Calculated properties

r²SCAN gives the oxygen-nitrogen pair (O_i–N_Ge) in diamond-cubic Ge (at the measured lattice, charge -1, C1 symmetry) a mean bond length d_O–Ge from the defect O to its 2 nearest Ge atoms (64-atom host supercell, 1×1×1 k-mesh) of 1.778 Å, a mean bond length d_N–Ge from the defect N to its 3 nearest Ge atoms (64-atom host supercell, 1×1×1 k-mesh) of 1.920 Å and a net spin magnetic moment of 0 μ_B.